Calculated properties

Formula; Space group; Theory; Calculated smallest direct gap [eV]
ordered Cs0.25K0.25Rb0.5MgBi; I4mm; RS-DDH; 1.041